With HSE06, we obtain for an aluminum-on-silicon substitution (AlSi) (site 5 of 5) in tetragonal TiW4Si10 [I4/mmm] (10% Al doping) a density of states N(E) averaged over approximately EF ± 0.4 eV of 0.198 states/eV per atom. With r²SCAN, we obtain for a scandium-on-yttrium substitution (ScY) in orthorhombic La3YSb4 [Cmmm] (1/4 substitution) a density of states N(E) averaged over approximately EF ± 0.4 eV of 0.120 states/eV per atom. Calculations on hexagonal BaCuSi [P-6m2] with MS0 yield a density of states N(E) averaged over approximately EF ± 0.4 eV of 0.645 states/eV per atom. With r²SCAN, we obtain for a bismuth-on-lead substitution (BiPb) in tetragonal PtPb2 [I4/mcm] (1/16 substitution) a density of states N(E) averaged over approximately EF ± 0.4 eV of 0.461 states/eV per atom. Calculations on a nickel-on-palladium substitution (NiPd) (site 2 of 3) in tetragonal Hf3Pd5 [P4/mmm] (1/20 substitution) with PBEsol yield a density of states N(E) averaged over approximately EF ± 0.4 eV of 0.531 states/eV per atom. With HSE03, we obtain for the neutral silicon vacancy (VSi) (next to 4 Si, 2 Ta and 2 Ti) in orthorhombic ordered Zr0.5Ti0.5TaSi4 [Amm2] (36-atom host supercell) a density of states N(E) averaged over approximately EF ± 0.4 eV of 0.299 states/eV per atom. Calculations on hexagonal SrPdSb(11-20) surface [P6_3/mmc] (d_slab = 11.2 Å) with HISS yield a density of states N(E) averaged over approximately EF ± 0.4 eV of 0.588 states/eV per atom. With PBEsol, we obtain for tetragonal ordered SrPd2P1.5Sb0.5 [P-4m2] a density of states N(E) averaged over approximately EF ± 0.4 eV of 0.478 states/eV per atom. With r2SCAN+rVV10, we obtain for tetragonal SrZr2Pt2 [I4/mmm] a density of states N(E) averaged over approximately EF ± 0.4 eV of 0.526 states/eV per atom. With HSE06, we obtain for a neutral lanthanum antisite on the gallium site (LaGa) (site 1 of 3) in tetragonal La2Cu3Ga4Al [P-4m2] (30-atom host supercell) a density of states N(E) averaged over approximately EF ± 0.4 eV of 0.343 states/eV per atom. Calculations on a lead-on-germanium substitution (PbGe) (next to 2 Ge, 4 Hf and 3 Zr) in orthorhombic ordered Hf0.5Zr0.5Ge [Pmc2_1] (1/16 substitution) with optB88-vdW yield a density of states N(E) averaged over approximately EF ± 0.4 eV of 0.323 states/eV per atom. Calculations on a neutral silicon antisite on the zinc site (SiZn) (next to 8 Sc and 6 Zn) in rhombohedral Sc4Zn3Si [R-3m] (32-atom host supercell) with HSE06 yield a density of states N(E) averaged over approximately EF ± 0.4 eV of 0.441 states/eV per atom.